First-principles data

Within DFT (PBEsol), w-Ga0.75Sc0.25N:Gd with Gd at 8.33% of cation sites (stress-free, one quasi-random Ga32Sc12Gd4N48 cell) (remark: not checked against measurements) is found to have an electromechanical coupling kt² of 11.2 %.
EtCOOH adsorbed on bare anatase TiO2(101) (coverage 0.86 per nm², intact) was studied in r2SCAN+rVV10, where its net Bader charge on the adsorbate equals 0.04 e and its vacuum level shift on adsorption equals -0.68 eV.
rock-salt hafnium mononitride ((001) top surface, current along [110], single crystal with fully diffuse surfaces) was studied in r2SCAN + a Boltzmann size-effect model (remark: not checked against measurements; its bulk resistivity comes from a calculation that missed its lab check), where its thin-film resistivity at 295 K (5 nm thick) equals 20.3 μΩ cm, its thin-film resistivity at 295 K (10 nm thick) equals 17.8 μΩ cm and its thin-film resistivity at 295 K (20 nm thick) equals 16.5 μΩ cm.
Within r2SCAN-D4//ωB97X-D3(BJ), the gas-phase oxidative addition Rh(EtCp) + H2 → RhH2(EtCp) (remark: the same calculation in ωB97M-V missed its lab check on transition metals' reaction enthalpies) is found to have a reaction enthalpy at 298 K of -153.5 kJ/mol.
Within harmonic transition-state theory on rev-vdW-DF2, the elementary step CH2CH2I* + * → CH2ICH* + H* on Mo(110) (remark: this method missed its lab check on barriers; a reactant or product has no intact minimum) is found to have a log10 of the forward rate constant in s⁻¹ (200 °C) of 9.3, a log10 of the forward rate constant in s⁻¹ (300 °C) of 10.0 and a log10 of the forward rate constant in s⁻¹ (400 °C) of 10.5.
Within rev-vdW-DF2//r2SCAN+rVV10, 1,3-dimethylimidazol-2-ylidene adsorbed on amorphous SiO2 with 2.1 OSiMe3 and 2.1 OH per nm² (coverage 0.69 per nm², reacted: C5H9N2 (with H from the surface, unbound)) (remark: not checked against measurements; one small patch, and a learned potential made the glass; the surface is metastable, as it has a lower form; other products may be lower) is found to have a reactive adsorption energy from the gas (negative if exothermic) of -1.60 eV.
Within r2SCAN + Boltzmann transport with electron-phonon scattering, CuBe (Pm-3m, no. 221) (remark: this method missed its lab check on Hall coefficients for a constant mean free path) is found to have an ordinary weak-field Hall coefficient at 295 K (negative if electron-like) of 0.354 ×10⁻¹⁰ m³/C and a phonon-limited Hall mobility at 295 K of 9.2 cm²/(V s).
Within DFT (PBEsol), Ir5 cluster adsorbed on the clean (-111) surface of monoclinic HfO2 (unreacted with the surface) (remark: the same calculation in r2SCAN+rVV10 missed its lab check; the flat form isn't level) is found to have an energy of the heaped or upright form less the flat-lying form of -0.85 eV.
AlBr2 adsorbed on W(110) was studied in RPBE//rev-vdW-DF2 (remark: the same calculation in rev-vdW-DF2 missed its lab check; a bond is so stretched that an adsorbate may be little more than its pieces; some starts fell apart, so it may be short-lived), where its formation energy (against Al(s), HBr(g) and H2(g)) equals -3.50 eV.
Within r2SCAN meta-GGA, Mn at the symmetric [1-210] tilt grain boundary with (10-12) boundary plane in hcp Ru (one solute atom per 0.69 nm²) (remark: not checked against measurements) is found to have a free-surface segregation energy from a substitutional site in bulk Ru (negative if bound) (solute left where the cleavage finds it) of -0.59 eV.
Within PBEsol + transition-state theory with r2SCAN vibrations, V_Si on the Si–Ta-terminated C40 TaSi2(11-20) surface (ideal cut, lowest-energy termination) (remark: the same calculation in r2SCAN missed its lab check on pure metals' adatoms; its lowest form is Si vacancy plus Si on Ta's site plus Ta on Si's site; this ideal face wouldn't be stable in equilibrium) is found to have a log10 of the defect's own diffusion coefficient in cm²/s at 300 °C (across [001]) of -15.0, a log10 of the surface mass-transport diffusivity δD in cm³/s at 100 °C (across [001], stoichiometric crystal) of -47.8, a log10 of the surface mass-transport diffusivity δD in cm³/s at 300 °C (across [001], stoichiometric crystal) of -34.2 and a log10 of the surface mass-transport diffusivity δD in cm³/s at 400 °C (across [001], stoichiometric crystal) of -30.4.
Tm-doped polar orthorhombic ZrO2 (Pca2₁) with Tm on 12.5% of cation sites and charge-compensating vacancies on 3.12% of O sites (stress-free, one quasi-random Zr28Tm4O62 cell) was studied in DFT-LDA (remark: not checked against measurements; the polar phase is strongly distorted), where its Hill bulk modulus equals 220 GPa and its Hill shear modulus equals 88 GPa.
Within rev-vdW-DF2//r2SCAN+rVV10, the reaction AlI2* + F* + HI(g) → AlI3* + HF(g) at a top Al atom (originally bonded to 2 O and 2 F) on a-Al2O3 with an areal fluorine density of 7.2×10¹⁴ cm⁻² (1.11 nm² cell) (remark: not checked against measurements; a state may be metastable; one patch of a glass that a learned potential made; the surface is metastable, as it has a lower form) is found to have a reaction energy of the ligand's uptake of 1.28 eV.
LiTaO3 (lithium tantalate) (R3c, no. 161) (LiNbO3-type structure, in compression along [0001], other stresses relaxed) was studied in r2SCAN meta-GGA, where its strain energy (at 12% compressive strain) equals 118.0 meV/atom.
O diffusion into the Al-terminated Al3Ta(110) surface (1.4 O atoms/nm², from its most stable site on the surface to that up to 2.15 Å deep) was studied in BEEF-vdW + harmonic transition-state theory on rescaled rev-vdW-DF2 geometries and vibrations (remark: not checked against measurements), where its log10 of the rate constant in s⁻¹ (200 °C) equals -16.2, its log10 of the rate constant in s⁻¹ (300 °C) equals -11.1 and its log10 of the rate constant in s⁻¹ (400 °C) equals -7.5.
Within DFT (PBEsol), the band of the bend of GeH bonded to three Si (4 modes per cell) at the reacting site before the step H* + H* → H2(g) (at neighbouring atoms of two dimers in one row (Ge-H and Ge-H)) on otherwise clean Si(001)-2×1 (2.4 nm² cell) (remark: not checked against measurements) is found to have an infrared intensity (per cell, field normal to the surface) of 0.0 km/mol.
the gas-phase dissociation Mo(CF3)Cl5 → MoCl5 + CF3 was studied in r2SCAN-D4//ωB97X-D3(BJ) (remark: not checked against measurements), where its bond dissociation energy at 0 K equals 0.51 eV.
the aqueous cleavage of the Si-O bond of Si(OH)-O at a bridgehead of the cage Si(OSiH2O)3SiH (a cluster model of SiO2) by HF (3 further explicit waters, etchant at 1 mol/L, associative path) was studied in LC-ωPBE-D3(BJ)/SMD//B3LYP-D4 (remark: this method missed its lab check; the change with temperature is unreliable), where its log10 of the Eyring rate per bond in s⁻¹ (80 °C, 1 mol/L of etchant) equals 2.5.
Substitutional zinc (ZnAg) in Ag (elemental silver) (Fm-3m, no. 225) was studied in PBEsol + defect scattering theory, where its residual resistivity in the dilute limit equals 0.586 μΩ cm per at.%.
polar orthorhombic (Pca21) Hf0.5Zr0.5O2 with Ca on 6.25% of the cation sites and compensating vacancies on 3.12% of the O sites ((111) film at 0% biaxial strain, one quasi-random Hf15Zr15Ca2O62 cell) was studied in DFT (PBEsol) (remark: not checked against measurements), where its calculated band gap (counting any defect levels) equals 3.55 eV.
substitutional N at the O site in a-InGaZnO with In:Ga:Zn = 1:2:1 (at an O site originally bonded to Ga at 1.82 Å, Ga at 1.90 Å, In at 2.20 Å) was studied in HISS (remark: a learned potential made the glass; not checked against measurements, and a related check on crystals missed; one site in one model), where its transition level below conduction band (+1/-1) equals 1.44 eV and its transition level above valence band (+1/-1) equals 2.28 eV.
Within r2SCAN meta-GGA, the Σ = 3 asymmetrical [1-10] tilt boundary (774)/(558) in b.c.c. niobium (remark: not checked against measurements; may depend on the cell's size) is found to have a work of separation to the crystal's plain, relaxed faces of 3.79 J/m².
the P21/c monoclinic phase of HfO2 with Ce dopants occupying 6.25% of cation sites (clamped to the polar phase's (111) plane at -1% biaxial strain, in its own lowest orientation, one quasi-random Hf30Ce2O64 cell) was studied in r2SCAN meta-GGA (remark: not checked against measurements; the monoclinic phase is strongly distorted), where its energy relative to the polar Pca21 film equals 14.2 meV per formula unit.
the aqueous cleavage of the In-O bond of In(OH)2(H2O)-OZn(OH)(H2O)2 (a cluster model of an oxide of In, Ga, Zn or Sn, such as IGZO or ITO) by HF (3 further explicit waters, etchant at 1 mol/L, a path on which the metal first binds the new group) was studied in ωB97M-V/SMD//B3LYP-D4 (remark: this method missed its lab check; includes the metal's uptake of water; the metal may hold too few waters; forms with a further bridge, which can be much lower, were left out), where its electronic energy of the product complex relative to the separated reactants equals -87.8 kJ/mol.